Calculated properties

Formula & Space group & System & Method & Remark & Result \\
\hline
wurtzite zinc oxide & - & $\mathrm{Rh_{Zn}}$ defect, charge +2, spin 1/2, about Cs symmetry, nucleus: Zn with 4 O at 1.94 to 2.06 Å, 3.42 Å from the atom with the most spin, mean of 2 alike & r2SCAN on HSE06 geometries & - & ⁶⁷Zn electric quadrupole coupling e²qQ/h 21.7 MHz; site spin magnetisation (Voronoi-cell integration) 0.006 electrons \\
monoclinic InGaZnO$_{4}$ (IGZO) & No. 10 & $\mathrm{Os_{Ga}}$ defect, Ga and Zn ordered in rows, charge 0, spin 3/2, about Cs symmetry, nucleus: Zn with 4 O at 1.96 to 2.01 Å, 3.54 Å from the atom with the most spin, mean of 2 alike & HSE06 & the sign means little, as η is near 1 & ⁶⁷Zn electric quadrupole coupling e²qQ/h 6.46 MHz; nuclear quadrupole coupling asymmetry η 1 \\